Computed values

## F2 adsorbate on Si(111) with a complete Si–H termination layer, coverage 0.87 per nm², reacted: split into 2 × F (on Si), 1 F-F bond opened
r2SCAN+rVV10 results
ΔE_c,nl on adsorption (nonlocal dispersion term): -0.10 eV

## B2H6 adsorbed on bare Co(0001), coverage 1.19 per nm², reacted: split into B2H5 (on Co) and H (on Co), 2 B-H bonds opened
r2SCAN+rVV10 results
ΔE_c,nl on adsorption (nonlocal dispersion term): -0.38 eV

## Cl2 adsorbed on bare Ti(0001), coverage 0.84 per nm², reacted: split into 2 × Cl (on Ti), 1 Cl-Cl bond opened
r2SCAN+rVV10 results
remark: the slab's magnetism is unchecked; the slab's magnetism is probably much exaggerated
ΔE_c,nl on adsorption (nonlocal dispersion term): -0.27 eV